Simulation summary

With r2SCAN, we obtain for mercury solute at the Σ7 CSL symmetric tilt boundary (321)[-111] in fcc aluminum (replacing aluminum 1.2 Å from the grain-boundary plane, one solute atom for every 1.19 nm²) (remark: this method missed its lab check) a segregation energy from substitutional solution in bulk aluminum (negative when the solute is bound) of -0.51 eV.